{"compound": "TiF2 on Si-precovered (8.8 nm⁻²), Si-terminated C54-TiSi2(111)", "system": "periodic surface cell of 1.36 square nanometres", "method": "rev-vdW-DF2", "nearest-neighbour Ti_ads–Si_surf distance [Å]": 2.63, "r_max(Ti–F), adsorbate-internal bonds [Å]": 1.80}
{"compound": "gaseous SnOF", "system": "name: fluorooxotin", "method": "binary-encounter-Bethe (BEB) theory on Hartree-Fock orbitals with an ωB97M-V threshold", "remark": "not checked against measurements", "electron kinetic energy at the ionisation cross-section peak (E_peak) [eV]": 86}
{"compound": "tantalum", "space_group": "Im-3m, cubic", "system": "random substitution of tantalum by aluminum, c = 12.0/100 per lattice site", "method": "DFT-PBEsol", "closest Al···Al contact [Å]": 2.73, "shortest Al–Ta distance [Å]": 2.71, "closest Ta···Ta contact [Å]": 2.72}
{"compound": "aqueous oxidation of the Si-Si bond of Si(SiH3)2(OH)-SiH3 (a cluster model of silicon) by H2O2 with F⁻", "system": "3 further explicit waters, etchant at 1 mol/L, its parts already together, an alternative to the lowest path found, multistep oxidation", "method": "PBE0-D3(BJ)/SMD//B3LYP-D4", "remark": "this method missed its lab check", "Gibbs free energy barrier at 25 °C (largest rise from the reactants or any preceding minimum) [kJ/mol]": 72.6}
{"compound": "electron attachment to an isolated Zn(SH)2 molecule with dissociation into neutral Zn(SH) and the SH⁻ anion", "method": "B2GP-PLYP-D3(BJ)//ωB97X-D3(BJ)", "remark": "not checked against measurements", "thermodynamic threshold (T = 0 K) [eV]": 1.34}
{"compound": "Al-for-Zn substitution at the (10-10) 180° domain wall of wurtzite-structure ZnO", "system": "IDB* zigzag inversion boundary, net charge +1 on the defect, defect density on the wall 1 per 101 Å², wall moving as a whole flat front", "method": "LDA on r2SCAN+rVV10 geometries", "remark": "not checked against measurements; uncorrected for its images' field, which can attract the wall", "energy barrier for the domain wall to step through the defect in the easier direction [eV]": 1.437, "barrier to the wall stepping through the defect in the less favorable direction [eV]": 1.586, "overall activation energy for the domain wall to cross the defect, easier direction [eV]": 1.708, "overall barrier to wall passage through the defect, higher-barrier direction [eV]": 1.709}
{"compound": "regular bond between two silicon atoms near the Si(001)/Si4O5N2 interface", "system": "1.0 Å into the Si from interface 1, total charge 0, reaction: among the atoms of Si-Si + HCl, a step that breaks Si-Si and Cl-H and forms Si-H, Si-Cl and Si-H", "method": "HISS", "remark": "one path at one site in one model; a more direct path may be much lower; not checked against measurements", "saddle-point energy relative to the neutral site and HCl at infinite separation [eV]": 1.26}
{"compound": "the gas-phase reaction Se(NiPr2)2 → Se(NHiPr)(NiPr2) + propene", "method": "PBE0-D3(BJ)", "remark": "not checked against measurements", "ΔH‡ (298 K), one step [kJ/mol]": 257.6, "ΔS^‡ for one step at 298 K, 1 bar [J/(mol K)]": -10}
{"compound": "H/Si(110) (1 H on each first-layer Si)", "system": "reaction Si-H* + SiH3Me → Si-SiH2Me* + H2 (SiH3Me = methylsilane), 1.25 nm² periodic slab model", "method": "r2SCAN+rVV10", "remark": "not checked against measurements", "ΔEr for forming the adsorbed products from the non-interacting reactants [eV]": -0.07, "energy of the separated products relative to the separated reactants [eV]": -0.04, "by-product desorption energy [eV]": 0.03}
{"compound": "Si32P4O74 supercell representing PSG with Si/P = 8", "system": "one CO molecule, at the bottleneck of one simulation cell, centered 2.21 Å from the nearest atom of the unperturbed glass, shortest guest–host contact O···O 2.53 Å", "method": "PBE0-D3(BJ) on r2SCAN+rVV10 geometries", "remark": "not checked against measurements; the glass is a bond-switching model", "permeation activation energy EP (maximum along the most favorable pathway through the glass, measured from the free gas) [eV]": 0.76, "diffusion barrier (highest point on the lowest-barrier path through the glass, relative to the lowest-energy site) [eV]": 1.10}
{"compound": "rutile-phase TiO2 doped substitutionally with 1 Al in place of Ti and interstitially with 1 H per 8 formula units", "system": "lowest-energy configuration sampled, (110) thin film at +2% biaxial epitaxial strain, space group P1, axes referred to ideal rutile with a ≤ b", "method": "DFT-PBEsol", "remark": "not checked against measurements; the cell is polar, so this may be a frozen ferroelectric's response; undoped rutile TiO2 comes out much too soft; includes local shifts around the defects", "ionic polarisation using formal charges [μC cm⁻²]": 20.1}
{"compound": "α-cristobalite SiO2(101) with 4.9 single silanols per nm²", "system": "band of the Si-O stretch of O bonded to Hf and Si (mixed with the Hf-O stretch of O bonded to Hf and Si; motion of the slab's own bonds; one mode per cell) at the reacting site after the step O-Hf(C5H5)(NMe2)2* → O-HfH(C5H5)(NMe2)* + MeN=CH2 (earlier: HfCp(NMe2)3 binds at O-H and loses NMe2 as HNMe2), 1.6 nm² cell", "method": "rev-vdW-DF2", "remark": "such values missed their lab check in r2SCAN+rVV10; the product may have lower forms", "harm. freq. [cm^-1]": 1015}
{"compound": "dissociative electron capture by gaseous BOI to give BI⁻ and atomic oxygen", "method": "B2GP-PLYP-D3(BJ)//ωB97X-D3(BJ)", "remark": "not checked against measurements", "thermodynamic threshold (T = 0 K) [eV]": 8.00}
{"compound": "the reaction CH3* → CH2* + H* on Al/Ni-terminated NiAl(110)", "method": "harmonic transition-state theory on r2SCAN+rVV10//rev-vdW-DF2", "remark": "the same calculation in rev-vdW-DF2 missed its lab check on barriers", "decadic logarithm of the forward rate coefficient in s⁻¹ at 200 °C": 5.0, "decadic logarithm of the forward rate coefficient in s⁻¹ at 300 °C": 6.4, "decadic logarithm of the forward rate coefficient in s⁻¹ at 400 °C": 7.5, "log₁₀(k_−1/s⁻¹), reverse step, per site with θ = 1 for each reacting adsorbate, T = 300 °C": 8.4}
{"compound": "adsorbed H2 on β-phase Mo2N(001) with a mixed Mo–N termination", "method": "RPBE//rev-vdW-DF2", "remark": "the same calculation in rev-vdW-DF2 missed its lab check on binding energies", "adsorption free energy in the harmonic approximation at 200 °C and 10 Pa [eV]": 0.71, "adsorption free energy in the harmonic approximation at 300 °C and 10 Pa [eV]": 0.91, "adsorption free energy in the harmonic approximation at 400 °C and 10 Pa [eV]": 1.12}
{"compound": "amorphous indium gallium zinc oxide with an atomic ratio of In:Ga:Zn = 3:1:2", "system": "O atom (bonded to 1 In, 1 Ga and 1 Zn; 3.66 Å from the defect) at interstitial H (charge -1; as H on metal; nearest metals Zn at 1.6 Å, In at 2.1 Å, Zn at 2.6 Å, Zn at 2.7 Å and Zn at 3.1 Å)", "method": "DFT-r2SCAN", "remark": "not checked against measurements; a learned potential made the glass; usually not the lowest form at this charge; without the cell's charged background, about 0.2 eV higher per unit of positive charge; with the core hole its sign may differ", "O 1s binding energy shift in the initial-state approximation, relative to the O mean in the pristine film [eV]": -0.48, "defect-induced initial-state shift in the O 1s binding energy of the same atom [eV]": -0.06}